formula  case  functional  remark  result
Rh(111) with adsorbed Al(CH₃)₃Cl  -  rev-vdW-DF2  a pose with a barely broken bond is lower; some starts fell apart, so it may be short-lived  adsorbate net charge from Bader charge analysis -0.17 e; work-function difference between the surface with and without the adsorbate, one adsorbate per 1.01 nm² -0.69 eV; highest harmonic wavenumber of the adsorbate 3017 cm^-1
CF2 adsorbed on Ru(0001), with a full layer of H in fcc hollows  coverage 0.99 per nm², intact  r2SCAN+rVV10  at best metastable, as a reacted form is lower in r2SCAN+rVV10; a bond of the surface opens  Q_Bader(adsorbate), net -0.40 e; work function shift upon adsorption 0.15 eV
atomic S adsorbed on clean Ir(111)  surface coverage 0.98 /nm²  r2SCAN+rVV10  -  Q_Bader(adsorbate), net -0.25 e; work function shift upon adsorption -0.12 eV; size of the Hirshfeld-partitioned spin moment on the adsorbed species 0.00 Bohr magnetons
PH₃ adsorbed on Mo(110)-(2×1)-O with 0.5 ML O in threefold hollows  adsorbed without dissociation, 0.89/nm²  r2SCAN+rVV10  -  Q_Bader(adsorbate), net 0.12 e; work function shift upon adsorption -0.62 eV
CF3COOH adsorbed on α-cristobalite SiO2(101) with 4.9 single silanols per nm²  coverage 0.61 per nm², intact  r2SCAN+rVV10  -  Q_Bader(adsorbate), net -0.03 e; E_vac(after adsorption) − E_vac(before adsorption) 0.02 eV
SiMe3(OEt) adsorbed on hydroxylated α-Al2O3(0001), with 15.3 bridging OH per nm²  adsorbed without dissociation, 0.73/nm²  r2SCAN+rVV10  -  Q_Bader(adsorbate), net 0.01 e; E_vac(after adsorption) − E_vac(before adsorption) -0.21 eV